formula & system & theory & remark & result \\
\hline
adsorption system BH₂OC(CH₃)(CHC(CH₃)(O)) on copper (111) & - & RPBE//rev-vdW-DF2 & the same calculation in rev-vdW-DF2 missed its lab check & adsorption energy E_ads (negative = bound) 1.24 eV; formation energy referenced to gas-phase BH₃, H₂O, CH₄ and H₂ 5.88 eV \\
H₂O on Rh(111) with 7.9 preadsorbed O atoms per nm² & surface cell area 1.01 nm² & rev-vdW-DF2 & this method missed its lab check on clean surfaces; the layer rearranges into a higher form than its reference, and a lower one may exist; the search may have missed a lower arrangement of the layer & adsorption energy E_ads (negative = bound) -0.44 eV; shift in adsorption energy vs. the clean surface (positive if weaker) 0.06 eV \\
CF₂ on the Ge(100)-(2×1):Cl surface, one Cl on every dimer atom & molecularly adsorbed at 0.78 per nm² & r2SCAN+rVV10 & not checked against measurements; distant slab atoms move, so it may depend on the cell's size; at best metastable, as a reacted form is lower in r2SCAN+rVV10; a bond of the surface opens & adsorption energy (negative if bound) -0.64 eV \\
CH₃NH₂(ads) on Si-terminated WSi₂(112), tetragonal phase & - & rev-vdW-DF2 & this method missed its lab check & adsorption energy E_ads (negative = bound) -1.28 eV; formation energy referenced to gas-phase CH₄, NH₃ and H₂ -0.24 eV \\
N₂O on clean β-Si₃N₄(0001) & molecularly adsorbed at 0.67 per nm² & rev-vdW-DF2//r2SCAN+rVV10 & not checked against measurements; the surface is metastable, as it has a lower form & adsorption energy (negative if bound) -2.42 eV \\
AlMe2Cl adsorbed on α-cristobalite SiO2(101) with 4.9 Si-H per nm² & molecularly adsorbed at 0.61 per nm² & ωB97M-V//r2SCAN+rVV10 & not checked against measurements; counts from the monomer, though the vapour can be largely dimers & adsorption energy (negative if bound) -0.75 eV \\
PH₃/m-HfO₂(1̄11) (clean surface) & molecularly adsorbed at 0.76 per nm² & RPBE-D3//r2SCAN+rVV10 & not checked against measurements & adsorption energy (negative if bound) -0.65 eV \\
SiH2Br2 adsorbed on W(110) & - & optB88-vdW//rev-vdW-DF2 & the same calculation in rev-vdW-DF2 missed its lab check; some starts fell apart, so it may be short-lived & adsorption energy E_ads (negative = bound) -2.70 eV; formation energy referenced to gas-phase HBr, SiH₄ and H₂ -4.26 eV \\
HfCp2Me2 adsorbed on bare Cu2O(111) & molecularly adsorbed at 0.81 per nm² & HSE06-D3//r2SCAN+rVV10 & not checked against measurements; the surface is metastable, as it has a lower form; at best metastable, as a reacted form is lower in r2SCAN+rVV10 & adsorption energy (negative if bound) -2.13 eV \\
NO/Mo(110) & - & RPBE//rev-vdW-DF2 & the same calculation in rev-vdW-DF2 missed its lab check & adsorption energy E_ads (negative = bound) -2.97 eV; formation energy referenced to gas-phase NH₃, H₂O and H₂ 1.13 eV \\
BCl3 adsorbed on bare β-Ga2O3(010) & coverage 0.73 per nm², intact & HSE06-D3//r2SCAN+rVV10 & not checked against measurements; the surface is metastable, as it has a lower form; at best metastable, as a reacted form is lower in r2SCAN+rVV10 & adsorption energy (negative if bound) -2.47 eV \\
SiH2(NHtBu)2 adsorbed on Si(100)-(2×1), with one F on each dimer atom & molecularly adsorbed at 0.42 per nm² & ωB97M-V//r2SCAN+rVV10 & not checked against measurements & adsorption energy (negative if bound) -0.67 eV \\
CpH* on Ni(111) & - & RPBE//rev-vdW-DF2 & the same calculation in rev-vdW-DF2 missed its lab check & adsorption energy E_ads (negative = bound) -0.25 eV; formation energy with CH₄(g) and H₂(g) as reference states 6.25 eV \\
adsorbed SiF₄ on tetragonal MoSi₂(112) (Si termination, Si precoverage 7.3 nm⁻²) & surface cell area 1.24 nm² & optB88-vdW//rev-vdW-DF2 & the same calculation in rev-vdW-DF2 missed its lab check on clean surfaces; the search may have missed a lower arrangement of the layer & adsorption energy E_ads (negative = bound) -0.35 eV; shift in adsorption energy vs. the clean surface (positive if weaker) -0.06 eV \\
H2O adsorbed on hydroxylated monoclinic ZrO2(-111), with 2.3 terminal OH, 2.3 bridging OH and 2.3 H2O per nm² & molecularly adsorbed at 0.75 per nm² & RPBE-D3//r2SCAN+rVV10 & not checked against measurements & adsorption energy (negative if bound) -0.77 eV \\
C₂H₄ adsorbate on a clean RuAl(110) substrate & molecularly adsorbed at 1.00 per nm² & vdW-DF2 & the same calculation in r2SCAN+rVV10 missed its lab check & adsorption energy (negative if bound) -0.67 eV \\
SiH2(NEt2)2 adsorbed on amorphous InGaZnO4 with 6.9 OH per nm² & molecularly adsorbed at 0.43 per nm² & r2SCAN+rVV10 & not checked against measurements; one small patch, and a learned potential made the glass; the surface is metastable, as it has a lower form; at best metastable, as a reacted form is lower in r2SCAN+rVV10; a bond of the surface opens & adsorption energy (negative if bound) -1.72 eV \\
N2O adsorbed on Ru(0001) precovered with 1.9 (EtCp) per nm² & 1.59 nm² cell & r2SCAN+rVV10//rev-vdW-DF2 & the same calculation in rev-vdW-DF2 missed its lab check on clean surfaces & adsorption energy E_ads (negative = bound) -1.86 eV \\
AlH3 adsorbed on Al/Co-terminated CoAl(110) & - & RPBE//rev-vdW-DF2 & the same calculation in rev-vdW-DF2 missed its lab check & adsorption energy E_ads (negative = bound) -3.11 eV; formation energy referenced to solid aluminum and H₂ gas -1.81 eV \\
atomic Cl adsorbed on Al/Ni-terminated NiAl(110) precovered with 8.5 Cl per nm² & surface cell area 0.94 nm² & RPBE//rev-vdW-DF2 & the same calculation in rev-vdW-DF2 missed its lab check on clean surfaces & adsorption energy E_ads (negative = bound) -1.69 eV; shift in adsorption energy vs. the clean surface (positive if weaker) 1.09 eV \\
SiCl₄/bixbyite-In₂O₃(111) (clean surface) & molecularly adsorbed at 0.56 per nm² & RPBE-D3//r2SCAN+rVV10 & not checked against measurements; at best metastable, as a reacted form is lower in r2SCAN+rVV10 & adsorption energy (negative if bound) -0.54 eV \\
NbI₄ adsorbed on the (101̄2) facet of NbSi₂ with Si as the terminating layer & - & rev-vdW-DF2 & this method missed its lab check; the surface itself rearranges & adsorption energy E_ads (negative = bound) -4.17 eV; E_f [reference phases: Nb(s), HI(g), H₂(g)] -6.57 eV \\
CH₃C(CH₃)O adsorbed on Si-terminated TiSi₂(111) (Strukturbericht C54) & - & RPBE//rev-vdW-DF2 & the same calculation in rev-vdW-DF2 missed its lab check & adsorption energy E_ads (negative = bound) -0.10 eV; formation energy referenced to gas-phase CH₄, H₂O and H₂ 3.07 eV \\
SiF₃CH₃/Ir(111) & - & RPBE//rev-vdW-DF2 & the same calculation in rev-vdW-DF2 missed its lab check & adsorption energy E_ads (negative = bound) 0.17 eV; formation energy referenced to gas-phase CH₄, SiH₄, HF and H₂ -3.20 eV \\
H₂O/CoSi₂(111) (Si-terminated, Si precoverage 16.1 nm⁻²) & surface cell area 1.12 nm² & r2SCAN+rVV10//rev-vdW-DF2 & the same calculation in rev-vdW-DF2 missed its lab check on clean surfaces & adsorption energy E_ads (negative = bound) -0.19 eV \\
H₂O₂ adsorbed at the bare (100) face of cubic TaN, distorted & molecularly adsorbed at 0.65 per nm² & r2SCAN+rVV10 & this method missed its lab check; the thin slab distorts; the surface is metastable, as it has a lower form; at best metastable, as a reacted form is lower in r2SCAN+rVV10 & adsorption energy (negative if bound) -1.22 eV \\
MeCHO adsorbed on Si0.5Ge0.5(100)-(2×1), with one H on each dimer atom & molecularly adsorbed at 0.82 per nm² & RPBE-D3//r2SCAN+rVV10 & not checked against measurements; one random arrangement of the alloy; at best metastable, as a reacted form is lower in r2SCAN+rVV10 & adsorption energy (negative if bound) -0.24 eV \\
SiH3(NMe2) adsorbed on bare rutile SnO2(110) & molecularly adsorbed at 0.78 per nm² & rev-vdW-DF2//r2SCAN+rVV10 & not checked against measurements; depends on the slab's thickness; at best metastable, as a reacted form is lower in r2SCAN+rVV10 & adsorption energy (negative if bound) -1.69 eV \\
H2 adsorbed on a free monolayer of h-BN & coverage 0.74 per nm², intact & ωB97M-V//r2SCAN+rVV10 & not checked against measurements & adsorption energy (negative if bound) -0.05 eV \\
SiF₄ on the (0001) face of hydroxylated hexagonal La₂O₃ with 10.0 OH/nm² & molecularly adsorbed at 0.83 per nm² & ωB97M-V//r2SCAN+rVV10 & not checked against measurements; one of several forms of this termination; the surface is metastable, as it has a lower form; a bond of the surface opens & adsorption energy (negative if bound) -2.61 eV \\
MoF₅ adsorbed on the (110) facet of Mo₃Si with Si as the terminating layer & - & RPBE//rev-vdW-DF2 & the same calculation in rev-vdW-DF2 missed its lab check; some starts fell apart, so it may be short-lived & adsorption energy E_ads (negative = bound) -1.48 eV; E_f [reference phases: Mo(s), HF(g), H₂(g)] -2.15 eV \\